PBEsol gives triclinic Li₄S₆SiSn in P1 a formation enthalpy of -0.99 eV per atom.

PBEsol predicts that tetragonal MgN₂Ta in I4₁/amd has a formation enthalpy of -1.23 eV per atom.

PET-OMat-S (machine-learned potential) gives orthorhombic AlCoGaHfIr₂Ti₂ in I2₁2₁2₁ (remark: doubtful: it relaxed to a cell whose proportions differ from the given one's by over 8%) a formation enthalpy of -0.64 eV per atom.

r²SCAN+SOC predicts that Pt5Al in P4/mmm (remark: doubtful: it includes the strain energy of another functional's geometry) has a formation enthalpy of -0.40 eV per atom.

HSE06 gives hexagonal CrRh₂ in P6₃/mmc (remark: doubtful: it includes the strain energy of another functional's geometry) a formation enthalpy of 0.26 eV per atom.

PET-MAD-S 1.6 (machine-learned potential) gives tetragonal Mo₂TaW in P4/mmm a formation enthalpy of -0.12 eV per atom.

LDA gives Nb3W3PtAl in R3 (remark: doubtful: it includes the strain energy of another functional's geometry) a formation enthalpy of -0.16 eV per atom.

r²SCAN+D3(BJ) gives orthorhombic S₄SeTeW₃ in Imm2 (remark: doubtful: it includes the strain energy of another functional's geometry) a formation enthalpy of -0.72 eV per atom.

r2SCAN gives tetragonal Al₅Mn₂Sc in I4/mmm a formation enthalpy of -0.40 eV per atom.

r²SCAN+D3(BJ) predicts that AgInSbS4 in Imma has a formation enthalpy of -0.48 eV per atom.

PET-OMat-S (machine-learned potential) predicts that V4CrCo in P4/mmm has a formation enthalpy of -0.09 eV per atom.

r2SCAN gives monoclinic Hf₃S₅Se₅Ti₂ in Cm (remark: doubtful: it includes the strain energy of another functional's geometry) a formation enthalpy of -1.56 eV per atom.